Calculated properties

* trigonal ordered Si0.25Ge0.75O2 (P3, no. 143): AM05 (remark: doubtful: it includes the strain energy of another functional's geometry) energy of mixing from SiO2 and GeO2 in the P6322 structure 6.276 meV/atom